Calculated properties

LAK on r2SCAN geometries predicts that a Ga atom (neighbours O at 1.97, 1.97, 2.00 and 2.16 Å; nearest metal Zn at 2.93 Å; 1.99 Å from the defect) with the most spin in its sphere at an O vacancy holding one H (charge 0; as H on metal; the missing O was bonded to 1 In, 1 Ga and 1 Zn; nearest metals Zn at 1.7 Å, Ga at 2.0 Å, In at 2.6 Å, Ga at 3.1 Å and Ga at 3.3 Å) in amorphous In-Ga-Zn oxide (In:Ga:Zn = 1:2:1) (remark: a learned potential made the glass; it may ionize in a larger cell; this form is never the stable one in HSE06) has an atomic s spin population ρs in the PAW sphere of 0.168 electrons, a np↑ − np↓ within the atomic PAW sphere of 0.102 electrons and an on-site d spin population (PAW sphere) of 0.000 electrons.